First-principles data

We ran r2SCAN+rVV10 on a cubic LaPb3 (111)/orthorhombic Cu2GeTe3 (101) junction and found that its work of separation per unit area is 1.08 J m⁻², its shortest nearest-neighbor distance across the interface is 2.68 Å and its ΔΦ (LaPb3 relative to Cu2GeTe3) is -1.04 eV. We ran r2SCAN+rVV10 with HSE06 band edges on the cubic Co2MnGe (100)/orthorhombic PdSe2 (001) interface (remark: this method failed a lab check: a barrier's change between two metals on one substrate) and found that its φ_Bp is 0.319 eV. When a TiSi2 (021) (Cmcm)/hexagonal Y5Si3 (10-10) junction is calculated with r2SCAN+rVV10, the work of separation per unit area is 2.71 J m⁻², the shortest nearest-neighbor distance across the interface is 2.41 Å and the ΔΦ (TiSi2 relative to Y5Si3) is 1.91 eV. We ran r2SCAN+rVV10 on BiTeI on MoSe2 and found that its binding energy per unit area is 13.3 meV/Å^2, its vdW gap width is 3.62 Å and its interfacial dipole step ΔV is -0.0143 eV.